Q: What does r²SCAN+rVV10 give for a ferroelectric o-phase (Pca21) Hf0.5Zr0.5O2 (001) layer between two grounded Ru (0001) contacts (8 cation planes thick, ordered alloy, hcp Ru strained to fit the film, abrupt single-domain model, polarization counted from cubic fluorite, polarized from bottom to top, with one O moved from the film's outermost layer into the electrode at the top interface, one per 79 Å², neutral cell) (remark: not checked against measurements; the electrode is strained by up to 5.9%)?
A: The ΔNe (Bader, defect to bottom electrode's own atoms) is 0.00, the defect-induced Bader electron gain of the top electrode's own atoms is -0.07, the Bader charge of the displaced O is -0.89 e and the distance the moved O sits past the electrode's first metal plane is 1.18 Å.